At the DFT (LDA) level, Au5Pd4 [C2/m] shows a formation energy of -0.09 eV/atom. According to WC, Sn2Pd5Ag5 [Pmm2] (ordered, space group Pmm2, 17% unlike pairs) has a density of states within about 0.4 eV of the Fermi level of 0.396 states/eV per atom. According to r2SCAN+rVV10, Fe2WCSn [P4/mmm] has a net magnetic moment of 0.79 μB/atom. At the DFT-PBEsol level, GaNbHf2 [Cmcm] (at the lattice parameters of Hf2NbAl) shows a computed band gap of 0.00 eV.